DFT results

* ordered Cd0.875Zn0.125S (space group P3m1), biaxially strained by +1.6% in the (11-20) plane, cell otherwise fixed: GGA-PBEsol hole mass (harmonic mean over directions) 0.331 m_e, mean in-plane stress, positive in tension 2.143 GPa
* ZrSn2S3Se3 (space group Cm): r2SCAN+rVV10 hole mass (harmonic mean over directions) 0.424 m_e